Crystal  Space group  Case  Functional  l = 1 component of the spin population in the atom's PAW sphere [electrons]
monoclinic ZrO2  P21/c  iridium atom occupying a zirconium lattice site, charge +3, spin 2, about C1 symmetry, nucleus: O with 3 Zr at 2.17 to 2.24 Å, 2.92 Å from the atom with the most spin  DFT-HSE06  0.661